{"compound": "pristine Al(111)", "system": "surface Al atom (bonded to 6 Al, and to Cl and Zr of the adsorbate; 0.3 Å above the adsorbate-free surface's top heavy atom; one of 2 alike) beside intact adsorbed ZrCl4, surface coverage 0.91 nm⁻²", "method": "RPBE ΔSCF on r2SCAN+rVV10 geometries", "remark": "its lab check passed, but had no case like this", "core-level Al 2p3/2 binding energy (from the Fermi level, calibrated to one measured line) [eV]": 73.13, "core-level Al 2p3/2 binding-energy shift (relative to the substrate's own line) [eV]": 0.49}